Calculated properties

Task: estimate the DFT (r2SCAN) result for fcc Rh(111) with 4.0 O atoms per nm², deposited at random and annealed (mean of 2 samples, 100 Å² surface cell).
Answer: d_Rh-O (mean, added atom–substrate bonds) 1.98 angstrom